Zn2TeS (P-4m2) by PBE => volume 24.6 Å³ per atom